Computed values

According to DFT (r2SCAN), Ga$_3$O$_3$(AsO$_4$) in No. 160 has a ΔE(VB1–VB2) of 0.00 eV.
According to DFT (r2SCAN), Er2Au in Pnma has an absorption cross section per unit volume of a small sphere in water from 400 to 700 nm of 20 μm²/μm³ and an absorption cross section per unit volume of a small sphere in water from 700 to 1350 nm of 5.8 μm²/μm³.
According to r2SCAN+rVV10, CuMnTe4 in P21/c has an EFG V$_{zz}$ (Cu) of 0.49 ×10²¹ V/m², an EFG asymmetry parameter η at the Cu site of 0.77, a Cu quadrupolar coupling constant C$_Q$ (absolute value) of 2.59 MHz, a position of the highest-frequency peak in the copper NQR spectrum of 1.42 MHz, an EFG V$_{zz}$ (Mn) of 0.89 ×10²¹ V/m² and an EFG asymmetry parameter η at the Mn site of 0.91.
According to DFT (r2SCAN), SrCoGa3 in P63/mmc has a worst-axis ρ$_{0λ}$ of 103 ×10⁻¹⁶ Ω m² and a spin polarization of the current of -9 %.